Computed values

1. NaZnO [C2/m, monoclinic]: r2SCAN c-axis hole effective mass 0.38 m0, m$_{h}$* along b 0.68 m0
2. Ca3As2 [R-3c]: r2SCAN+rVV10 m$_{h}$ (∥ ab) 6.6 m0, c-axis hole effective mass 0.44 m0
3. SmTbGeCl$_{2}$ [P3m1, trigonal]: r2SCAN+rVV10 m$_{h}$ (∥ ab) 0.68 m0, c-axis hole effective mass 13 m0
4. RbCuPdF$_{5}$ [Pnma, orthorhombic]: r2SCAN hole effective mass along the a axis 1.3 m0, c-axis hole effective mass 5.7 m0, m$_{h}$* along b 38 m0
5. Zn$_{2}$GeF$_{8}$ [C2/m, monoclinic]: r2SCAN c-axis hole effective mass 1.1 m0, hole effective mass along the a axis 24 m0
6. Ag$_{4}$TiSe$_{4}$ [I$\bar{4}$2m, tetragonal]: r2SCAN+rVV10 m$_{h}$ (∥ ab) 0.95 m0
7. RbUBr$_{5}$ [C2/c, monoclinic]: r2SCAN+U m$_{h}$* along b 13 m0, hole eff. mass (4° from a) 16 m0
8. PaI$_{2}$Br$_{2}$ [Pbam, orthorhombic]: r2SCAN+rVV10 c-axis hole effective mass 0.18 m0, hole effective mass along the a axis 19 m0
9. V2Br3Cl3 [P1]: r2SCAN+U+rVV10 hole effective mass along the a axis 2.1 m0, hole effective mass at 9° from the b axis 23 m0, hole effective mass at 9° from the normal to the ab plane 36 m0
10. Mn$_{7}$CrO$_{16}$ [P2/m, monoclinic]: r2SCAN+U hole eff. mass (5° from a) 2.9 m0, m$_{h}$* along b 10 m0, hole effective mass at 5° from the normal to the ab plane 23 m0
11. Tb2Cu(SO4)2(OH)4 [P21/c]: r2SCAN m$_{h}$* along b 5.1 m0, c-axis hole effective mass 12 m0
12. K$_{2}$TlAcO$_{4}$ [P2/m, monoclinic]: r2SCAN hole effective mass along the a axis 2.0 m0, m$_{h}$* along b 2.1 m0, effective hole mass along the ab-plane normal 5.4 m0
13. SrNbH5 [Pnnm]: r2SCAN hole effective mass along the a axis 0.96 m0, c-axis hole effective mass 1.9 m0, m$_{h}$* along b 24 m0
14. Ga$_{2}$SnGeS$_{6}$ [Fdd2, orthorhombic]: r2SCAN+rVV10 hole effective mass along the a axis 0.84 m0, c-axis hole effective mass 4.0 m0, m$_{h}$* along b 6.0 m0
15. TlCdFe$_{2}$Cl$_{8}$ [P1, triclinic]: r2SCAN+U+rVV10 hole eff. mass (2° from [1$\bar{1}$0]) 6.2 m0
16. Sr$_{3}$CaTi$_{4}$O$_{12}$ [C2, monoclinic]: r2SCAN hole eff. mass (2° from [101]) 1.6 m0, m$_{h}$* along b 1.6 m0, hole eff. mass (2° from [10$\bar{1}$]) 4.6 m0
17. Ba5Ga2Se8 [Cmce]: r2SCAN+rVV10 c-axis hole effective mass 0.56 m0, m$_{h}$* along b 4.4 m0, hole effective mass along the a axis 13 m0
18. Rb$_{2}$TaCl$_{6}$ [I4/mmm, tetragonal]: r2SCAN+rVV10 m$_{h}$ (∥ ab) 32 m0
19. lanthanum vanadate [I4$_{1}$/a, tetragonal]: r2SCAN m$_{h}$ (∥ ab) 2.5 m0, c-axis hole effective mass 6.4 m0
20. Rb$_{5}$GaCl$_{6}$ [C2/m, monoclinic]: r2SCAN+rVV10 hole eff. mass (13° from [10$\bar{1}$]) 5.6 m0, hole eff. mass (13° from [101]) 7.9 m0, m$_{h}$* along b 39 m0
21. Sr$_{6}$Co$_{4}$O$_{13}$ [C2/m, monoclinic]: r2SCAN+U hole eff. mass (15° from [101]) 2.9 m0, m$_{h}$* along b 4.3 m0, hole mass 31° off the c-axis 9.4 m0
22. gadolinium oxyorthosilicate [P2$_{1}$/c, monoclinic]: r2SCAN m$_{h}$* along b 5.0 m0, hole mass 8° off the c-axis 5.2 m0, m$_{h}$ at 8° to the (100) plane normal 26 m0
23. ZrSeS2 [P21/m]: r2SCAN+rVV10 m$_{h}$* along b 0.19 m0, hole eff. mass (4° from a) 1.9 m0, hole effective mass at 4° from the normal to the ab plane 5.2 m0
24. C$_{4}$H$_{14}$Br$_{4}$N$_{2}$Pb [P$\bar{1}$, triclinic]: r2SCAN+rVV10 hole eff. mass (11° from [110]) 0.47 m0, hole eff. mass (9° from [1$\bar{1}$0]) 0.49 m0, hole effective mass at 5° from the normal to the ab plane 1.1 m0
25. SrH$_{2}$Cl$_{2}$ [C2/m, monoclinic]: r2SCAN+rVV10 hole eff. mass (3° from [10$\bar{1}$]) 3.2 m0, m$_{h}$* along b 7.2 m0, hole eff. mass (7° from [101]) 7.6 m0
26. C$_{16}$H$_{13}$Cl$_{2}$P [P$\bar{1}$, triclinic]: r2SCAN+rVV10 hole eff. mass (2° from a) 2.2 m0, hole eff. mass (2° from [01$\bar{1}$]) 5.2 m0
27. Li$_{2}$YAcTe$_{4}$ [P2/m, monoclinic]: r2SCAN+rVV10 m$_{h}$ at 2° to the (100) plane normal 0.29 m0, hole mass 2° off the c-axis 1.4 m0, m$_{h}$* along b 1.7 m0
28. RbAmO$_{2}$(CO$_{3}$) [P6$_{3}$/mmc, hexagonal]: r2SCAN m$_{h}$ (∥ ab) 1.2 m0
29. magnesium tetraphosphide [P4$_{1}$2$_{1}$2, tetragonal]: r2SCAN m$_{h}$ (∥ ab) 2.2 m0, c-axis hole effective mass 2.4 m0
30. AuNpO2(TeO3)2 [C2/m]: r2SCAN+rVV10 hole effective mass at 9° from the normal to the ab plane 3.8 m0, m$_{h}$* along b 7.7 m0, hole eff. mass (9° from a) 13 m0
31. Na$_{8}$OBr$_{3}$Cl$_{3}$ [R$\bar{3}$m, rhombohedral]: r2SCAN+rVV10 m$_{h}$ (∥ ab) 16 m0, c-axis hole effective mass 4.5 m0
32. Li$_{3}$TbDy$_{2}$Se$_{6}$ [C2/m, monoclinic]: r2SCAN effective hole mass along the ab-plane normal 0.35 m0, hole effective mass along the a axis 1.9 m0, m$_{h}$* along b 1.9 m0